First-principles data

Q: What does r2SCAN-D4/SMD//B3LYP-D4 give for zirconium–oxygen bond rupture by the combined action of HF and H₃O⁺ in water for the ZrF₃–OSi(OH)₃ cluster representing zirconium silicate (3 further explicit waters, etchant at 1 mol/L, its parts already together, a path on which the metal first binds the new group) (remark: this method missed its lab check; includes the metal's uptake of water; the metal may hold too few waters; forms with a further bridge, which can be much lower, were left out)?
A: The ΔG of the reactant complex vs. separated reactants (25 °C) is -51.6 kJ mol⁻¹, the relative Gibbs energy of TS1 (Zr-F formation, 25 °C, separated reactants taken as zero) is -18.0 kJ mol⁻¹, the G_rel of the 1st intermediate (intact bond, new metal-bound group other than H2O, T = 25 °C, referenced to separated reactants) is -22.2 kJ mol⁻¹, the ΔG of the second intermediate vs. separated reactants (bond intact, new ligand other than H2O on the metal, 25 °C) is -65.2 kJ mol⁻¹, the TS3 free energy referenced to the free reactants (H transfer, 25 °C) is -60.9 kJ mol⁻¹ and the Gibbs free energy at 25 °C of the 3rd intermediate (bond uncleaved, newly coordinated non-aqua ligand on the metal) minus that of the isolated reactants is -62.3 kJ mol⁻¹.

Q: What does ωB97M-V/SMD//B3LYP-D4 give for the Mo–N bond-breaking step in wet etching of surface-oxidized molybdenum nitride by aqueous H₂O₂ (MoO₂(OH)-NHMoO₂OH cluster, no O–O scission) (3 further explicit waters, etchant at 1 mol/L, a path on which the metal first binds the new group) (remark: this method missed its lab check; includes the metal's uptake of water; the metal may hold too few waters; forms with a further bridge, which can be much lower, were left out)?
A: The ΔG of the reactant complex vs. separated reactants (25 °C) is -4.5 kJ mol⁻¹, the relative Gibbs energy of TS1 (Mo-O formation, 25 °C, separated reactants taken as zero) is -4.2 kJ mol⁻¹, the G_rel of the 1st intermediate (intact bond, new metal-bound group other than H2O, T = 25 °C, referenced to separated reactants) is -12.7 kJ mol⁻¹, the relative free energy of the second transition structure (H transfer) at 25 °C, with the sum of the isolated reactants set to zero is 5.0 kJ mol⁻¹, the ΔG of the second intermediate vs. separated reactants (bond intact, new ligand other than H2O on the metal, 25 °C) is -11.3 kJ mol⁻¹ and the G(TS3, Mo-N breaking) − ΣG(isolated reactants) at 25 °C is 8.1 kJ mol⁻¹.